Calculated properties

zinc tin antimonide (ZnSnSb₂) in I-42d, no. 122, uniaxially strained by -3% along [110], zero transverse strain by DFT (r2SCAN) (remark: doubtful: the gap is so narrow that the bands may be crossed or inverted) -> calculated bandgap 0.1 eV [experiment: unstrained ZnSnSb2 (chalcopyrite, I-42d): band gap = 0.4 eV]
4H-metallic silver, (0001) biaxial strain, ε = +1% by DFT (LDA) -> DOS within ~0.2 eV of EF 0.268 states/eV per atom, average Fermi velocity 13.57 10⁵ m/s, half-trace of the in-plane stress tensor (compression negative) 1.993 GPa
KRb₂CsI₄ in Cmmm, no. 65 by hybrid DFT (HSE06) -> conduction-band effective mass 0.35 m_e
Rb2NaLiBr4 in P4mm by BEEF-vdW -> ΔEf -1.8 eV/atom
Al₂BaTe₄ in Cccm, no. 66 by DFT (PBEsol) -> speed of sound (shear waves, polycrystal) 1.744 km s⁻¹, θD from elastic constants 177.7 K
CaK₂H₃F in Immm, no. 71, (001) biaxial strain, ε = +0.5% by DFT (r2SCAN) (remark: without LO-TO splitting) -> highest Γ-point phonon frequency 1258 1/cm
Be2Zn2SeTe3 in Cm by DFT (r2SCAN) -> lowest optical phonon frequency at Γ (imaginary shown as negative) 52.66 1/cm, average high-frequency dielectric constant 7.102, polarization-averaged long-wavelength refractive index 2.665
CuIrSr₂ in R3m, no. 160 by MACE-MPA-0 (machine-learned potential) -> V/N 32 Å^3/atom
Cs2KMoBr3F3 in Fmm2 by DFT (PBEsol) -> magnetic moment 0.3 μ_B/atom
Ba₄SbI₄Cl in Immm, no. 71 by DFT (r2SCAN) -> conduction-band effective mass 0.50 m_e
AlHfC₂ in P4/mmm, no. 123 by DFT (LDA) -> lowest optical phonon frequency at Γ (imaginary shown as negative) 165.0 1/cm
ordered Sn₀.₁₂₅Si₀.₈₇₅C in F-43m, no. 216 by PET-OMAD-S (machine-learned potential) (remark: without LO-TO splitting) -> highest Γ-point phonon frequency 817 1/cm
Bi₂Mn₂Ca in P2₁/m, no. 11 by PET-OMat-S (machine-learned potential) (remark: not the ground state) -> lowest optical phonon frequency at Γ (imaginary shown as negative) 39.89 1/cm
In4S2Te3Se in P1, +2% biaxial strain in the (010) plane, other dimensions held by vdW-DF-cx -> calculated minimum direct band gap 0.984 eV
NbAu₃SeS₂Te in Cm, no. 8 by revTPSS -> hole effective mass (harmonic mean over directions) 0.440 m_e
RuTaO₄ in Cmmm, no. 65 by AM05 -> magnetic moment 0.0 μ_B/atom